First-principles data

When a Zn atom (bonded to 5 O at 1.96 to 2.40 Å) in a-InGaZnO4 cooled at a rate of 3 × 10¹² K/s (defect-free, melt-quenched sample 2) is calculated with LAK on r²SCAN geometries (remark: such values missed their lab check; a learned potential made the glass), the nuclear quadrupole coupling constant C_Q of ⁶⁷Zn is -27.7 MHz.
When a Zn atom (bonded to 4 O; 3.96 Å from the defect) at an O vacancy holding one H (charge -1; as H on metal; the missing O was bonded to 1 In and 3 Zn; nearest metals Zn at 1.5 Å, Zn at 1.8 Å, In at 2.0 Å, Zn at 2.5 Å and Zn at 3.1 Å) in In-Zn-O in the amorphous phase (In:Zn at. ratio 1:3) is calculated with HSE06 on r²SCAN geometries (remark: such values missed their lab check; a learned potential made the glass; it may ionize in a larger cell; metals trap two of the electrons, and in HSE06 such forms are almost never as stable as charge +1; the sign means little, as η is near 1), the nuclear quadrupole coupling constant C_Q of ⁶⁷Zn is -12.7 MHz.